First-principles data

formula, space group, method, theoretical band gap [eV]
Ga₂Ni₃Mg, "P-3m1, No. 164", r2SCAN meta-GGA, 0.00
Th₂GeTe, "R-3m, No. 166", r2SCAN meta-GGA, 0.00
Lu3Au3Sb4, R3m, HSE06 hybrid DFT, 0.00
LuAgCs₂Cl₆, "Fm-3m, No. 225", DD-RSH-CAM with spin-orbit coupling, 7.38